Calculated properties

Compound	Space group	System	Functional	Energy of adsorption of CO from the D4-corrected HSE06 hybrid functional [eV]
layered perovskite Sr2MoO4	I4/mmm	(001) surface, slab: large	the study of adsorption in HSE06+D4 (starting from r²SCAN's structures)	-1.26
CsO3Pa (100) surface	Pm-3m	-	the study of adsorption in HSE06+D4 (starting from r²SCAN's structures)	-0.46
Ti3WMo2B4	Amm2	(122) surface	the study of adsorption in HSE06+D4 (starting from r²SCAN's structures)	-2.98
CuLiO (110) surface	I4/mmm	-	the study of adsorption in HSE06+D4 (starting from r²SCAN's structures)	-0.06